First-principles data

## cubic MgRhCuIn (space group #216)
r2SCAN results
unscreened Drude ħω_p: 7.08 eV
lowest bulk plasmon energy: 12.68 eV
−ε′/ε″ (633 nm): 0.60
absorptance averaged over the solar spectrum in the opaque limit: 32 %
visible transmittance T_vis at a film thickness of 10 nm: 48 %
interband ε2 averaged over 800–2500 nm: 13